Simulation summary

* amorphous TiSi₂O₆ network, reaction Ti-O + H2O → Ti-OH + H-O of one molecule with one Ti-O bond, reactant state with the molecule at the site, one scissile bond of 1.75 Å picked for a low-energy TS, attacked Ti centre bearing 4 O, departing O bearing 2 Ti at 99° to the scissile bond: r²SCAN+rVV10 (remark: a learned potential made the glass; other bonds change too) distance from the attacked Ti to the leaving O 1.78 Å, distance from the attacked Ti to the molecule's O 2.11 Å, distance from the molecule's O to the transferred H 0.99 Å, distance from the leaving O to the transferred H 2.76 Å
* amorphous TiO₂ network, reaction Ti-O + H2 → Ti-H + H-O of one molecule with one Ti-O bond, at one 2.22 Å bond picked as typical, with the attacked Ti bonded to 6 O, and the leaving O to 4 Ti at angles of 101°, 109° and 141° to the bond, in the product: r²SCAN+rVV10 (remark: a learned potential made the glass; other bonds change too; reducing the cations instead may be far more favourable) distance from the attacked Ti to the leaving O 3.14 Å, distance from the attacked Ti to the molecule's attacking H 1.93 Å, distance from the molecule's attacking H to the transferred H 1.60 Å, distance from the leaving O to the transferred H 0.98 Å
* amorphous SrTiO₃ network, reaction Ti-O + H2O → Ti-OH + H-O of one molecule with one Ti-O bond, at one 1.87 Å bond picked as typical, with the attacked Ti bonded to 4 O, and the leaving O to 2 Ti and 2 Sr at angles of 89°, 91° and 136° to the bond, with the molecule beside it, before it reacts: r²SCAN+rVV10 (remark: a learned potential made the glass; other bonds change too) distance from the attacked Ti to the leaving O 1.90 Å, distance from the attacked Ti to the molecule's O 3.20 Å, distance from the molecule's O to the transferred H 0.99 Å, distance from the leaving O to the transferred H 1.68 Å